Calculated properties

PBE gives RbLaHfZrO6 [Cm] (1 + 1 superlattice) an average nearest-neighbor distance around Zr (CN = 6) of 2.106 angstrom and an average nearest-neighbor distance around Hf (CN = 6) of 2.092 angstrom. r²SCAN predicts that Hf2Zr2CN3 [No. 8] ((4,4) superlattice) has an average nearest-neighbor distance around Zr (CN = 6) of 2.308 angstrom and an average nearest-neighbor distance around Hf (CN = 6) of 2.275 angstrom.